First-principles data

We ran DFT (PBEsol) on tetragonal O2Rh(001) surface [P42/mnm] (9.3 Å film) and found that its N(E) within ~0.2 eV of E_F is 0.746 states/eV per atom.

We ran DFT (PBEsol) on InBPAs [P3m1] and found that its N(E) within ~0.2 eV of E_F is 0.081 states/eV per atom.

We ran vdW-DF2 on rhombohedral Fe3Ni2 [R-3m] and found that its N(E) within ~0.2 eV of E_F is 1.008 states/eV per atom, its spin polarization P close to the Fermi level is -69.15 % and its highest spin magnetic moment among all atomic sites is 2.623 Bohr magnetons. When Fe0.6Ni0.4 (alloy, Fm-3m) is measured, the ordered moment is 2.44 μB (polycrystal, for Fe, 298 K, disordered, neutron scattering).

We ran r2SCAN meta-GGA on orthorhombic BCoFe [Fmmm] and found that its N(E) within ~0.2 eV of E_F is 0.535 states/eV per atom, its spin polarization P close to the Fermi level is -52.71 % and its highest spin magnetic moment among all atomic sites is 2.321 Bohr magnetons.

We ran RPBE on monoclinic AgCu4Ni(010) surface [Cm] (7.4 Å film) and found that its N(E) within ~0.2 eV of E_F is 0.443 states/eV per atom.

We ran DFT-LDA on the (010) surface of HfTiSi2 [P21/m] (9.2 Å film) and found that its N(E) within ~0.2 eV of E_F is 0.485 states/eV per atom.

When tetragonal Al2NiRu(110) surface [P4/mmm] (4.2 Å film) is calculated with DFT (PBE), the N(E) within ~0.2 eV of E_F is 0.838 states/eV per atom.

We ran DFT (PBEsol) on a film, in (0001) orientation, of Co3Ta (about 10 Å thick) and found that its N(E) within ~0.2 eV of E_F is 0.914 states/eV per atom, its spin polarization P close to the Fermi level is -56.64 % and its highest spin magnetic moment among all atomic sites is 1.075 Bohr magnetons.

When orthorhombic Si4TiV(010) surface [Amm2] (3.5 Å film) is calculated with DFT (PBE), the N(E) within ~0.2 eV of E_F is 1.355 states/eV per atom.

We ran r2SCAN+rVV10 on hexagonal AuMg3(0001) surface [P63/mmc] (8.5 Å film) (remark: doubtful) and found that its N(E) within ~0.2 eV of E_F is 0.378 states/eV per atom.

When hexagonal GaRu3(0001) surface [P63/mmc] (10.8 Å film) is calculated with DFT (PBE), the N(E) within ~0.2 eV of E_F is 1.318 states/eV per atom.

We ran DFT (PBEsol) on a (0001) film of Pt2Ga3 (about 10 Å thick, with Ge for the outermost Ga) and found that its N(E) within ~0.2 eV of E_F is 0.477 states/eV per atom.

When a film, in (010) orientation, of MoTi (about 12 Å thick ({110} on the underlying cubic axes), with Ni for the outermost Ti) is calculated with DFT (PBEsol), the N(E) within ~0.2 eV of E_F is 1.316 states/eV per atom and the highest spin magnetic moment among all atomic sites is 0.000 Bohr magnetons.

When a film, in (110) orientation, of InPbTe2 (about 13 Å thick ({100} on the underlying cubic axes), with Sn for the outermost Pb) is calculated with WC (remark: doubtful), the N(E) within ~0.2 eV of E_F is 0.367 states/eV per atom.

We ran r2SCAN meta-GGA on tetragonal N3NbTi2(001) surface [I4/mmm] (12.8 Å film) and found that its N(E) within ~0.2 eV of E_F is 0.457 states/eV per atom.

When monoclinic MnPd4Zn(010) surface [P21/m] (8.3 Å film) is calculated with DFT-LDA (remark: not the ground state), the N(E) within ~0.2 eV of E_F is 0.356 states/eV per atom and the highest spin magnetic moment among all atomic sites is 4.313 Bohr magnetons.

When orthorhombic BaSn(001) surface [Cmcm] (4.7 Å film) is calculated with DFT (PBE), the N(E) within ~0.2 eV of E_F is 1.278 states/eV per atom.

We ran AM05 on orthorhombic Si6Ta2W(001) surface [C222] (13.1 Å film) and found that its N(E) within ~0.2 eV of E_F is 0.589 states/eV per atom.

When orthorhombic NiSi2Zr(010) surface [Pmn21] (11.4 Å film) is calculated with DFT-LDA, the N(E) within ~0.2 eV of E_F is 0.482 states/eV per atom.

We ran r2SCAN+D3(BJ)-ATM on orthorhombic Al2Ca3GaSb(100) surface [Imm2] (6.5 Å film) and found that its N(E) within ~0.2 eV of E_F is 0.363 states/eV per atom.

We ran DFT (PBE) on the (001) surface of PdNiSi2 [P21/m] (5.8 Å film) and found that its N(E) within ~0.2 eV of E_F is 0.513 states/eV per atom.

We ran vdW-DF-cx on hexagonal Au3La [P63/mmc] and found that its N(E) within ~0.2 eV of E_F is 0.428 states/eV per atom.

We ran DFT (PBEsol) on HfTi3 [P4/mmm] and found that its N(E) within ~0.2 eV of E_F is 1.801 states/eV per atom.

When orthorhombic CoNi2Si6(100) surface [Immm] (5.7 Å film) is calculated with DFT-LDA (remark: doubtful), the N(E) within ~0.2 eV of E_F is 0.496 states/eV per atom.

We ran DFT (PBE) on a film, in (001) orientation, of BiPb (about 13 Å thick, with Cd for the outermost Pb) (remark: doubtful) and found that its N(E) within ~0.2 eV of E_F is 0.649 states/eV per atom.

We ran AM05 on AlNZr2 MAX phase(10-10) surface (11.2 Å film) and found that its N(E) within ~0.2 eV of E_F is 0.661 states/eV per atom.

We ran rev-vdW-DF2 on fcc Co(001) surface (12.1 Å film) and found that its N(E) within ~0.2 eV of E_F is 1.184 states/eV per atom, its spin polarization P close to the Fermi level is -74.53 % and its highest spin magnetic moment among all atomic sites is 1.794 Bohr magnetons.

When triclinic Al5Cu2(010) surface [P-1] (11.3 Å film) is calculated with DFT (PBE), the N(E) within ~0.2 eV of E_F is 0.344 states/eV per atom.

We ran optB88-vdW on 6R-S2Ta [R3m] and found that its N(E) within ~0.2 eV of E_F is 0.557 states/eV per atom.

When a film, in (110) orientation, of CoMnNiPt (about 8 Å thick (on the ordered crystal's own axes), with Cu for the outermost Mn) is calculated with AM05, the N(E) within ~0.2 eV of E_F is 1.151 states/eV per atom, the spin polarization P close to the Fermi level is -51.48 % and the highest spin magnetic moment among all atomic sites is 3.131 Bohr magnetons.

We ran PW91 on monoclinic Ni3Sb2Sn2(001) surface [C2/m] (10.2 Å film) and found that its N(E) within ~0.2 eV of E_F is 0.559 states/eV per atom.

We ran DFT (PBEsol) on orthorhombic B2CoFe(010) surface [Pmc21] (7.8 Å film) and found that its N(E) within ~0.2 eV of E_F is 0.778 states/eV per atom, its spin polarization P close to the Fermi level is -36.09 % and its highest spin magnetic moment among all atomic sites is 2.114 Bohr magnetons.